Computed values

According to r2SCAN-L, the Zn_{i}⁰ defect in ZnKB3O6 in P-1 (44-atom supercell, referenced to the pure elements) (remark: doubtful: it includes the strain energy of another functional's geometry) has an energy of formation of 2.06 eV.
According to PET-OMAD-S (machine-learned potential), the Va_{Au}⁰ defect (site 1 of 4) in Sn2InAg5Au4 in P3m1 (48-atom supercell, referenced to the pure elements) has an energy of formation of 0.85 eV.
At the LDA level, the C_{N} defect (next to 1 Al and 3 In) in ordered In0.5Al0.5N in R3m (substitution level 1/16) (remark: doubtful: it includes the strain energy of another functional's geometry) shows a substitution energy of 3.98 eV.
At the HSE06 level, the (100) face of PtCo2Ir in P4/nmm (5.6 Å slab) shows a calculated bandgap energy of 0.00 eV.
According to r²SCAN, the (10-10) surface of TiCoAl in P-62m (8.0 Å film) has a magnetization M of 0.08 μB per atom.
At the PBEsol level, the (010) face of CuIr2Sr2Si3 in Amm2 (8.4 Å slab) shows a surface energy γ of 1.39 J/m^2.
At the r²SCAN level, the Hf_{Ta} defect (3-fold site) in AlTa3C2 MAX phase (4.17% Hf doping) shows a unit cell dimension a of 3.096 Å, a c lattice constant of 19.19 Å, an average distance from the impurity site to the 3 nearest atoms of 2.229 Å and a relative change in volume per atom of 0.518 %.
According to OFR2, Mo3VTa2 in R-3m has a calculated bandgap energy of 0.00 eV.